DFT results

Rh_Zr in a-Ni₅₀Zr₅₀, averaged over sites by r²SCAN (remark: this method missed its lab check; a learned potential made the glass; only 1 site gave a value; sites were chosen for an easy hop of the host's atom) => activation energy of the vacancy hop relative to Zr's own (barrier difference less binding) 0.78 eV
Ru_Zr in a-Ni₅₀Zr₅₀, averaged over sites by PBEsol on r2SCAN geometries (remark: the same calculation in r2SCAN missed its lab check; a learned potential made the glass; only 1 site gave a value; sites were chosen for an easy hop of the host's atom) => activation energy of the vacancy hop relative to Zr's own (barrier difference less binding) 0.91 eV